Simulation summary

At the PET-OMat-S (machine-learned potential) level, intermetallic SnPd<sub>4</sub>In (space group Cmmm) shows a ΔH<sub>f</sub> of -0.45 eV/atom.